First-principles data

compound	system	method	remark	result
the aqueous cleavage of the Hf-N bond of HfF3-NHHf(OH)3 (a cluster model of the oxidised surface of a nitride of Hf) by HF with H3O⁺	3 further explicit waters, etchant at 1 mol/L, its parts already together, a path on which the metal first binds the new group	ωB97M-V/C-PCM//B3LYP-D4	this method missed its lab check; the change with temperature is unreliable; the metal has fewer neighbors than in many solids, so may react far more easily than its film; the metal may hold too few waters; ωB97M-V's barriers on metals are below measured ones; forms with a further bridge, which can be much lower, were left out	common logarithm of the transition-state theory (TST) rate per bond per second with 1 molar pre-associated etchant at 80 °C 7.1
Si-C bond scission of SiF$_{3}$-CH$_{2}$Cl by water in aqueous solution (cluster model of an as-made or plasma-exposed low-k film)	associative pathway in pure water, 3 extra explicit H2O	DLPNO-CCSD(T)/CBS//B3LYP-D4 plus ωB97M-V/SMD solvation	this method missed its lab check; the change with temperature is unreliable	lg(k/s⁻¹) per bond from Eyring theory in pure H2O at 80 °C -10.5; lg(k/s⁻¹) per bond from Eyring theory in pure H2O at 160 °C -7.7
GeH(OH)$_{2}$–SiH$_{3}$ + H2O (aqueous Ge–Si cleavage assisted by H$_{3}$PO$_{4}$, SiGe cluster model)	direct mechanism with no adduct intermediate, 3 additional explicit waters, etchant concentration 1 mol/L	ωB97M-V/C-PCM//B3LYP-D4	this method missed its lab check; the change with temperature is unreliable; ωB97M-V's barriers for Ge and SiGe are far above those from measured etch rates	common logarithm of the transition-state theory (TST) rate per bond per second in 1 molar etchant at 80 °C -15.6; common logarithm of the transition-state theory (TST) rate per bond per second in 1 molar etchant at 160 °C -12.3
attack of HF(aq) that breaks the Si–N bond of SiF$_{3}$-N(SiH$_{3}$)$_{2}$ (a cluster representing silicon nitride)	cluster-continuum, 1 added explicit waters, etchant at 1 M, addition–elimination via an adduct	LC-ωPBE-D3(BJ)/SMD//B3LYP-D4	this method missed its lab check; the change with temperature is unreliable; ωB97M-V's Si-N barriers are far below those from measured etch rates	common logarithm of the transition-state theory (TST) rate per bond per second in 1 molar etchant at 80 °C 2.1
Si–O bond cleavage in Si(OH)$_{2}$F-OSi(OH)$_{3}$ (a cluster model of SiO$_{2}$) by H$_{3}$PO$_{4}$ in aqueous solution	extra explicit waters: 2, etchant: 1 M, mechanism: associative	LC-ωPBE-D3(BJ)/SMD//B3LYP-D4	this method missed its lab check; the change with temperature is unreliable	common logarithm of the transition-state theory (TST) rate per bond per second in 1 molar etchant at 80 °C 4.4; common logarithm of the transition-state theory (TST) rate per bond per second in 1 molar etchant at 160 °C 3.9
aqueous HF$_{2}$⁻ attack on the Si-H bond of Si(SiH$_{3}$)(OH)$_{2}$-H, a cluster model of silicon, in the presence of NH$_{4}$⁺	associative reaction path, 1 M etchant as a preformed complex, 3 added explicit waters	LC-ωPBE-D3(BJ)/SMD//B3LYP-D4	this method missed its lab check; the change with temperature is unreliable	common logarithm of the transition-state theory (TST) rate per bond per second with 1 molar pre-associated etchant at 80 °C 0.9
the aqueous cleavage of the Sn-O bond of Sn(OH)F2-OSn(OH)3 (a cluster model of SnO2) by HF with H3O⁺	3 further explicit waters, etchant at 1 mol/L, its parts already together, a path on which the metal first binds the new group	PBE0-D3(BJ)/SMD//B3LYP-D4	this method missed its lab check; the change with temperature is unreliable; the metal has fewer neighbors than in many solids, so may react far more easily than its film; the metal may hold too few waters; ωB97M-V's barriers on metals are below measured ones; forms with a further bridge, which can be much lower, were left out	common logarithm of the transition-state theory (TST) rate per bond per second with 1 molar pre-associated etchant at 80 °C 1.7
Si–O bond cleavage in SiH(GeH$_{3}$)$_{2}$-OH (a cluster model of SiGe) by H$_{3}$PO$_{4}$ in aqueous solution	direct mechanism with no adduct intermediate, 3 additional explicit waters, etchant concentration 1 mol/L	ωB97M-V/C-PCM//B3LYP-D4	this method missed its lab check; the change with temperature is unreliable	common logarithm of the transition-state theory (TST) rate per bond per second in 1 molar etchant at 80 °C 2.8; common logarithm of the transition-state theory (TST) rate per bond per second in 1 molar etchant at 160 °C 2.9
Si(OH)F$_{2}$–OSiH$_{3}$ + H2O (aqueous Si–O cleavage, SiO$_{2}$ cluster model)	no additional explicit waters, 1 M etchant, associative pathway	r2SCAN-D4/SMD//B3LYP-D4	this method missed its lab check; the change with temperature is unreliable	lg(k/s⁻¹) per bond from Eyring theory in pure H2O at 80 °C -4.4; lg(k/s⁻¹) per bond from Eyring theory in pure H2O at 160 °C -2.1
Si–Sb bond cleavage in Si(OH)$_{3}$–SbH$_{2}$ (cluster model of Sb-doped Si) by aqueous OH⁻	extra explicit waters: 3, etchant: 1 M, mechanism: associative	PBE0-D3(BJ)/SMD//B3LYP-D4	this method missed its lab check; the change with temperature is unreliable	common logarithm of the transition-state theory (TST) rate per bond per second in 1 molar etchant at 80 °C 4.1
reaction of HBr with AlCl2(H2O)–NH2 (model compound for AlN) that cleaves the Al–N linkage in aqueous solution	extra explicit H2O: 3, etchant: 1 mol/L, preassociated, pathway: metal binds incoming ligand first	r2SCAN-D4/SMD//B3LYP-D4	this method missed its lab check; the change with temperature is unreliable; the metal has fewer neighbors than in many solids, so may react far more easily than its film; the metal may hold too few waters; ωB97M-V's barriers on metals are below measured ones	common logarithm of the transition-state theory (TST) rate per bond per second with 1 molar pre-associated etchant at 80 °C -1.5
scission of the Si-N bond of Si(OH)$_{3}$-NH$_{2}$ (a Si3N4 model cluster) by HF$_{2}$⁻ in aqueous solution	cluster-continuum, 1 added explicit waters, etchant at 1 M, addition–elimination via an adduct	ωB97M-V/C-PCM//B3LYP-D4	this method missed its lab check; the change with temperature is unreliable; with so few waters the barrier may be far off; ωB97M-V's Si-N barriers are far below those from measured etch rates	common logarithm of the transition-state theory (TST) rate per bond per second in 1 molar etchant at 80 °C 3.5
the aqueous cleavage of the Si-O bond of Si-OH at a corner of the cube Si8O12, whose other corners bear H (a cluster model of SiO2) by H3PO4	3 further explicit waters, etchant at 1 mol/L, associative path	ωB97M-V/C-PCM//B3LYP-D4	this method missed its lab check; the change with temperature is unreliable; a structure keeps a stray imaginary mode; the vibrations don't confirm a saddle	common logarithm of the transition-state theory (TST) rate per bond per second in 1 molar etchant at 80 °C -1.6; common logarithm of the transition-state theory (TST) rate per bond per second in 1 molar etchant at 160 °C -1.1
Si–O bond-breaking reaction between the F⁻ ion and Si(OH)$_{3}$-OH under aqueous conditions	cluster-continuum, 1 added explicit waters, etchant at 1 M, addition–elimination via an adduct	DLPNO-CCSD(T)/CBS//B3LYP-D4 plus ωB97M-V/SMD solvation	this method missed its lab check; the change with temperature is unreliable; with so few waters the barrier may be far off	common logarithm of the transition-state theory (TST) rate per bond per second in 1 molar etchant at 80 °C 4.4
aqueous cleavage of the Ge-H bond of GeH2(GeH3)-H (a cluster model of germanium) by F⁻ with NH4⁺	microsolvated by 3 additional H2O, c(preassociated etchant) = 1 mol/L, direct path without an adduct	ωB97M-V/C-PCM//B3LYP-D4	this method missed its lab check; the change with temperature is unreliable; ωB97M-V's barriers for Ge and SiGe are far above those from measured etch rates	common logarithm of the transition-state theory (TST) rate per bond per second with 1 molar pre-associated etchant at 80 °C -11.2
the aqueous cleavage of the Ti-N bond of Ti(OOH)(OH)2-NHTi(OH)3 (a cluster model of titanium nitride in peroxide) by HCl	3 further explicit waters, etchant at 1 mol/L, its parts already together, a path on which the metal first binds the new group	r2SCAN-D4/SMD//B3LYP-D4	this method missed its lab check; the change with temperature is unreliable; rough, as its top isn't a saddle; the metal has fewer neighbors than in many solids, so may react far more easily than its film; the metal may hold too few waters; ωB97M-V's barriers on metals are below measured ones; forms with a further bridge, which can be much lower, were left out	common logarithm of the transition-state theory (TST) rate per bond per second with 1 molar pre-associated etchant at 80 °C 3.5
Si–Sb bond cleavage in SiF$_{3}$–SbH$_{2}$ (cluster model of Sb-doped Si) by aqueous OH⁻	extra explicit waters: 3, etchant: 1 M, mechanism: associative	DLPNO-CCSD(T)/CBS//B3LYP-D4 plus ωB97M-V/SMD solvation	this method missed its lab check; the change with temperature is unreliable	common logarithm of the transition-state theory (TST) rate per bond per second in 1 molar etchant at 80 °C 5.8
aqueous cleavage of the Si-Si bond of SiH2-SiH2 in the ring SiH2(SiH2)4 (a cluster model of amorphous silicon) by water	adduct-free direct route in pure H₂O, 3 explicit waters in addition to the reactants	ωB97M-V/C-PCM//B3LYP-D4	this method missed its lab check; the change with temperature is unreliable	lg(k/s⁻¹) per bond from Eyring theory in pure H2O at 80 °C -7.5; lg(k/s⁻¹) per bond from Eyring theory in pure H2O at 160 °C -5.3
H$_{3}$O⁺-assisted hydrolysis of Si(CH$_{3}$)(OH)$_{2}$–OSiH$_{3}$ (a cluster mimicking low-k organosilica) at the Si–O bond in water	extra explicit waters: 6, etchant: 1 M, mechanism: associative	r2SCAN-D4/SMD//B3LYP-D4	this method missed its lab check; the change with temperature is unreliable; probably too high, as the hydronium must stay beside the bond	common logarithm of the transition-state theory (TST) rate per bond per second in 1 molar etchant at 80 °C 0.1; common logarithm of the transition-state theory (TST) rate per bond per second in 1 molar etchant at 160 °C 0.8
acid hydrolysis of the Zr–O bond in the ZrO$_{2}$ cluster model ZrF$_{3}$-OZr(OH)$_{3}$ by aqueous H$_{3}$O⁺	3 more waters included explicitly, 1 mol dm⁻³ etchant, proceeds by hydrolysis	ωB97M-V/C-PCM//B3LYP-D4	this method missed its lab check; the change with temperature is unreliable; the metal has fewer neighbors than in many solids, so may react far more easily than its film; the metal may hold too few waters; ωB97M-V's barriers on metals are below measured ones; forms with a further bridge, which can be much lower, were left out	common logarithm of the transition-state theory (TST) rate per bond per second in 1 molar etchant at 80 °C 3.1; common logarithm of the transition-state theory (TST) rate per bond per second in 1 molar etchant at 160 °C 4.9
aqueous-phase scission of the silicon–oxygen bond in SiF$_{3}$-OSiH$_{3}$ (a molecular model for SiO$_{2}$) by the F⁻ ion	extra explicit waters: 2, etchant: 1 M, mechanism: associative	DLPNO-CCSD(T)/CBS//B3LYP-D4 plus ωB97M-V/SMD solvation	this method missed its lab check; the change with temperature is unreliable	common logarithm of the transition-state theory (TST) rate per bond per second in 1 molar etchant at 80 °C 3.2
Al-N bond breaking by acid hydrolysis (H3O⁺, aqueous) in the AlCl2(H2O)-NH2 cluster model of AlN	extra explicit H2O: 3, etchant: 1 mol/L, reaction type: hydrolysis	DLPNO-CCSD(T)/CBS//B3LYP-D4 plus ωB97M-V/SMD solvation	this method missed its lab check; the change with temperature is unreliable; the metal has fewer neighbors than in many solids, so may react far more easily than its film; the metal may hold too few waters; ωB97M-V's barriers on metals are below measured ones	common logarithm of the transition-state theory (TST) rate per bond per second in 1 molar etchant at 80 °C 4.0; common logarithm of the transition-state theory (TST) rate per bond per second in 1 molar etchant at 160 °C 4.9
rupture of the Ge–O linkage of GeF$_{3}$–OSi(OH)$_{3}$ (a molecular model of germanium silicate) on reaction with HF in water	extra explicit waters: 3, etchant: 1 M, mechanism: associative	ωB97M-V/C-PCM//B3LYP-D4	this method missed its lab check; the change with temperature is unreliable	common logarithm of the transition-state theory (TST) rate per bond per second in 1 molar etchant at 80 °C 5.4
aqueous F⁻ attack on the Si-H bond of SiH$_{2}$(SiH$_{3}$)-H, a cluster model of silicon, in the presence of NH$_{4}$⁺	associative reaction path, 1 M etchant as a preformed complex, 3 added explicit waters	r2SCAN-D4/SMD//B3LYP-D4	this method missed its lab check; the change with temperature is unreliable	common logarithm of the transition-state theory (TST) rate per bond per second with 1 molar pre-associated etchant at 80 °C -0.1